## Mg2CoB2O6 (Pnnm, No. 58)
PBE+U results
largest spin moment on one atom: 2.710 μB

## Mg2MoP2F (P-6m2)
PBEsol results
energy of formation: -1.04 eV per atom